| Compound | Space group | Method | Result |
|---|---|---|---|
| Sr2CuNiO4 | I4/mmm | r2SCAN+U | site magnetic moment (max.) 0.59 Bohr magnetons; magnetisation μ0M 0.11 T; magnitude of the spin polarisation of the Fermi-level density of states 14 %; energy change from FM to the most stable non-FM ordering 131 meV per magnetic atom |
| monoclinic (H2O2)(Cl2)2 | C2 | r2SCAN+D4 | enthalpy of formation -0.3 eV/atom |
| tetragonal Li2TlGaO4 | I-42m | r2SCAN | G-modulus 36 GPa; Young's modulus 93 GPa |
| orthorhombic CsCu2VS4 | Pma2 | r2SCAN+rVV10 | net magnetic moment μ 0.0 μB/atom |